With WC, we obtain for tetragonal silver thiogallate (-1.5% uniaxial strain along [001]) a wavenumber of the lowest-lying optical phonon at the Brillouin zone centre (negative if imaginary) of 21.11 cm^-1.

With r2SCAN, we obtain for BaPb2O3 (Immm) an average electron effective mass of 0.30 m_e.